the aqueous cleavage of the Si-O bond of SiF3-OAs(OH)2 (a cluster model of arsenic-doped oxide) by acid hydrolysis with H3O⁺, 3 further explicit waters, etchant at 1 mol/L, associative path | PBE0-D3(BJ)/SMD//B3LYP-D4 (remark: this method missed its lab check; probably too high, as the hydronium must stay beside the bond) | largest free energy barrier at 25 °C measured from the reactants or any preceding minimum: 52.7 kJ mol⁻¹ | log10 of the Eyring rate constant per bond (s⁻¹) at 25 °C and 1 M etchant: 3.6
β-Si3N4 (P63/m), Pt on Si's site, charge -4, Pt relaxed off the site, no free-carrier scattering, 1e20 defects/cm³ | PBEsol (partly with r2SCAN force constants) + T-matrix and Boltzmann transport (remark: the same calculation in r2SCAN missed its lab check on dopants that give free carriers; this method makes the pure crystal's conductivity far too high) | mean phonon-defect scattering rate at 2 THz (mass perturbation only): 10 ns⁻¹ | mean phonon-defect scattering rate at 3 THz (mass perturbation only): 130 ns⁻¹ | mean phonon-defect scattering rate at 4 THz (mass perturbation only): 460 ns⁻¹ | mean phonon-defect scattering rate at 6 THz (mass perturbation only): 130 ns⁻¹ | mean phonon-defect scattering rate at 8 THz (mass perturbation only): 79 ns⁻¹ | mean phonon-defect scattering rate at 12 THz (mass perturbation only): 67 ns⁻¹
the reaction SiClI* → SiI* + Cl* on Si-terminated C54-TiSi2(111) | optB88-vdW//rev-vdW-DF2 (remark: not checked against measurements) | Δ<sub>r</sub>E for separately adsorbed species: 0.18 eV
the gas-phase ion-pair formation e⁻ + Ga(iPr)3 → Ga(iPr)2⁺ + iPr⁻ + e⁻ | r2SCAN-D4//ωB97X-D3(BJ) (remark: not checked against measurements) | thermochemical threshold at 0 K: 8.59 eV